Computed values

TiNiSi (P-62m, No. 189), (10-10) facet, 10.5-Å-thick slab by SevenNet-0 (machine-learned potential) -> surface energy 2.33 J/m^2
Nb5Mo (Cmmm, No. 65), (010) facet, 20.5-Å-thick slab by SG4 -> surface energy 2.44 J/m^2
RbCuFCl2 (I4/mcm, No. 140), (100) facet, 10.9-Å-thick slab by PET-MAD-S 1.6 (machine-learned potential) -> surface energy 0.25 J/m^2
TiTa2Mo3 (P4/mmm, No. 123), (110) facet, 6.7-Å-thick slab by PBEsol -> surface energy 2.80 J/m^2
La2NiAgZn (P2_1/m, No. 11), (001) facet, 20.7-Å-thick slab by HSE06 (remark: doubtful: it includes the strain energy of another functional's geometry) -> surface energy 0.68 J/m^2
Co4PtNi8 (C2/m), (100) surface, 7.8 Å film by HSE06 (remark: doubtful: it includes the strain energy of another functional's geometry) -> surface energy 1.76 J/m^2
In3Ga2As2Sb3 (I-4m2, No. 119), (100) facet, 6.6-Å-thick slab by SevenNet-0 (machine-learned potential) -> surface energy 0.36 J/m^2
KCrS2 (P-3m1, No. 164), (11-20) facet, 5.4-Å-thick slab by PBEsol -> surface energy 0.62 J/m^2
BaBi2O6 (P-31m, No. 162), (10-11) facet, 7.4-Å-thick slab by r2SCAN+rVV10 -> surface energy 0.80 J/m^2
WMoSiGe3 (Cm, No. 8), (010) facet, 4.9-Å-thick slab by HSE06 (remark: doubtful: it includes the strain energy of another functional's geometry) -> surface energy 2.17 J/m^2
Ti3Sn (Cmcm), (110) surface, 15.0 Å film by vdW-DF3-opt2 (remark: doubtful: it includes the strain energy of another functional's geometry) -> surface energy 1.76 J/m^2
La2Hf2O5Se2 (I4/mmm, No. 139), (101) facet, 4.0-Å-thick slab by PBEsol -> surface energy 0.84 J/m^2
ZrTiPd (P4/nmm, No. 129), (001) facet, 10.5-Å-thick slab by PBEsol -> surface energy 2.42 J/m^2
Cu2SiS3 (Cmc2_1, No. 36), (100) facet, 5.4-Å-thick slab by mBEEF (remark: doubtful: it includes the strain energy of another functional's geometry) -> surface energy 0.16 J/m^2
Zr3Mn2Au (P4/mmm, No. 123), (110) facet, 8.9-Å-thick slab by SevenNet-l3i5 (machine-learned potential) -> surface energy 1.28 J/m^2
VNiGe (Pnma, No. 62), (010) facet, 5.4-Å-thick slab by PET-OMat-S (machine-learned potential) -> surface energy 2.13 J/m^2
Ag3Cu2 (I4/mmm), (110) surface, 4.0 Å film by r2SCAN+D4 -> surface energy 1.42 J/m^2
BaCaSn (Pnma), (001) surface, 14.3 Å film by PBEsol -> surface energy 0.60 J/m^2
MgScAu2 (P6_3/mmc, No. 194), (11-20) facet, 11.3-Å-thick slab by r2SCAN -> surface energy 1.24 J/m^2
Sc5Ir4In (P4/mmm, No. 123), (101) facet, 9.2-Å-thick slab by vdW-DF3-opt1 -> surface energy 2.19 J/m^2
Mg2La3In (P4/mmm, No. 123), (101) facet, 14.8-Å-thick slab by HISS (remark: doubtful: it includes the strain energy of another functional's geometry) -> surface energy 0.91 J/m^2
Ge3Si6C (R3m), (11-20) surface, 3.7 Å film by r2SCAN -> surface energy 0.80 J/m^2
NbPt2 (I4/mmm, No. 139), (110) facet, 11.9-Å-thick slab by r2SCAN+rVV10+SOC (remark: doubtful: it includes the strain energy of another functional's geometry) -> surface energy 2.16 J/m^2
CaZrIr2Al (I-4m2, No. 119), (100) facet, 4.2-Å-thick slab by HSE06 (remark: doubtful: it includes the strain energy of another functional's geometry) -> surface energy 1.39 J/m^2
Ba5Zn4Ga (P4/mmm, No. 123), (110) facet, 11.3-Å-thick slab by HSE12s (remark: doubtful: it includes the strain energy of another functional's geometry) -> surface energy 0.42 J/m^2
Hf2Au8Zn (Immm, No. 71), (001) facet, 12.7-Å-thick slab by SevenNet-0 (machine-learned potential) -> surface energy 1.09 J/m^2
BeZnSn2As4 (I-42m), (100) surface, 8.7 Å film by r2SCAN -> surface energy 0.98 J/m^2
Ti4CO5 (C2/m, No. 12), (100) facet, 12.2-Å-thick slab by HSE06 (remark: doubtful: it includes the strain energy of another functional's geometry) -> surface energy 0.68 J/m^2
Sr2SnO4 (Cmce, No. 64), (110) facet, 13.0-Å-thick slab by PBEsol -> surface energy 1.15 J/m^2
TiTa4Mo5 (P4/mmm, No. 123), (110) facet, 4.5-Å-thick slab by HISS (remark: doubtful: it includes the strain energy of another functional's geometry) -> surface energy 3.07 J/m^2
SnMoO4 (I4_1md, No. 109), (110) facet, 4.7-Å-thick slab by PBEsol (remark: not the ground state) -> surface energy 0.23 J/m^2
Hf2Rh2Au (P4/mbm, No. 127), (100) facet, 11.0-Å-thick slab by PBEsol -> surface energy 1.96 J/m^2